Computed values

Sr2PdSe3 (Immm) by DFT (LDA) -> average DOS within approximately ±0.2 eV of the Fermi level 0.519 states/eV per atom
AgAl3 (P63/mmc) by DFT-PBE -> average DOS within approximately ±0.2 eV of the Fermi level 0.435 states/eV per atom
D022 TaAl₃ (I4/mmm) by DFT-PBE -> average DOS within approximately ±0.2 eV of the Fermi level 0.163 states/eV per atom, average Fermi velocity 3.406 10⁵ m/s, direction-averaged Drude plasma frequency 1.921 eV, basal-plane Drude plasma energy ħω_p 1.877 eV, ħω_p,c 2.007 eV, bulk resistivity × MFP, directional mean 51.69 10⁻¹⁶ Ω m²
Li-Ga compound Li₃Ga₂ (R3̄m) by DFT-r2SCAN -> average DOS within approximately ±0.2 eV of the Fermi level 0.176 states/eV per atom, direction-averaged Drude plasma frequency 5.778 eV, basal-plane Drude plasma energy ħω_p 5.993 eV, ħω_p,c 5.323 eV, bulk resistivity × MFP, directional mean 15.34 10⁻¹⁶ Ω m², basal-plane resistivity scaling figure of merit (ρ0λ) 14.22 10⁻¹⁶ Ω m²